First-principles data

formula & space group & functional & shear elastic modulus [GPa] & Young's modulus E [GPa] \\
\hline
TiMnCa$_{2}$O$_{6}$ & P2$_{1}$/c, #14 & r2SCAN & 115 & 288 \\
HfAg$_{2}$Cs$_{2}$S$_{4}$ & C222, #21 & r2SCAN+rVV10 & 16 & 40 \\
NbCuO$_{3}$ & C2/m, #12 & r2SCAN & 25 & 65 \\
Cu$_{4}$SrSi & Cmmm, #65 & r2SCAN & 44 & 116 \\
Ca3AlN3 & P63/m & r2SCAN & 54 & 133 \\
CoNdCaO$_{4}$ & I4mm, #107 & r2SCAN+U & 104 & 261 \\
barium triselenide (BaSe$_{3}$) & P$\bar{4}$2$_{1}$m, #113 & r2SCAN & 20 & 51 \\
V$_{2}$SnO$_{6}$ & P$\bar{3}$1m, #162 & r2SCAN & 114 & 291 \\
CuSrSbOSe$_{2}$ & P2$_{1}$/m, #11 & r2SCAN+rVV10 & 29 & 73 \\
zinc carbodiimide (ZnCN$_{2}$) & I$\bar{4}$m2, #119 & r2SCAN+rVV10 & 17 & 48 \\
zircon-type tantalum orthoborate & - & r2SCAN+rVV10 & 174 & 438 \\
PdTiGe & P$\bar{6}$2m, #189 & r2SCAN & 66 & 175 \\
In$_{5}$CuSe$_{8}$ & P$\bar{4}$2m, #111 & r2SCAN & 18 & 45 \\
Ag$_{6}$Cu$_{6}$La & Immm, #71 & r2SCAN & 34 & 94 \\
strontium dioxide (SrO$_{2}$) & I4/mmm, #139 & r2SCAN+rVV10 & 52 & 130 \\
Rb2Sc4O7 & P-31m & r2SCAN & 52 & 134 \\